Q: What does r²SCAN+rVV10 give for a surface Pd atom (bonded to H and 9 Pd, and to 2 B of the adsorbate; 0.1 Å above the adsorbate-free surface's top heavy atom) beside reacted B2H6 (split into B2H5 (on Pd) and H (on Pd)) on pristine Pd(111) (surface concentration Γ = 0.95 nm⁻²) (remark: other products may be lower)?
A: The bond length Pd-H is 1.89 Å, the shortest bond length Pd-Pd is 2.77 Å, the longest bond length Pd-Pd is 2.80 Å and the bond length Pd-B (to the adsorbate) is 2.16 Å.